Calculated properties

| compound | space group | case | functional | result |
|---|---|---|---|---|
| InSb | - | thin (110)-oriented layer, thickness ≈ 9 Å, As substituted for the outermost Sb | PBEsol | computed electronic band gap 0.6 eV |
| HfSiTe | P4/nmm, tetragonal | neutral Te vacancy (V_Te), calculated in a cell of 24 atoms | r2SCAN+D3(BJ) | mean outward relaxation of the nearest neighbours around the defect 0.036 Å; max. displacement of host atoms 0.038 Å |